Computed values

compound; system; theory; remark; result
gaseous RuCpH(CO)2⁻; doublet, anion of: dicarbonyl(cyclopentadienyl)hydridoruthenium; ωB97X-D3(BJ); the ion is at best metastable; "shortest Ru–C bond length (central atom to ligand) 1.822 Å; center-to-ligand d_max(Ru–C) 2.653 Å; Ru–H distance (center to ligand) 1.583 Å; bond angle ∠(C–Ru–C) 98 deg; θ_min(C–Ru–Cp) 124 deg; largest C–Ru–Cp(centroid) angle 129 deg"
gaseous Ru(iPrCp)⁻; triplet, anion of: (isopropylcyclopentadienyl)ruthenium; ωB97X-D3(BJ); a ground state's spin is unsure; "shortest Ru–C bond length (central atom to ligand) 2.095 Å; center-to-ligand d_max(Ru–C) 2.184 Å"